DFT results

When the band of the symmetric Ru-C stretch of CH bonded to two C and Ru (one mode per cell) at the reacting site before the step O-Ru(C5H5)* + H2O + H2O → O-Ru(OH)* + CpH + H2O (earlier: RuCp2 binds at O-H and loses Cp as CpH) on (101) surface of α-cristobalite SiO2 with 4.9 Q³ silanols/nm² (A_cell = 1.6 nm²) is calculated with r²SCAN+rVV10 (remark: less sure, as it couples to atoms that were held), the contribution of the assigned motion to the band is 67 %.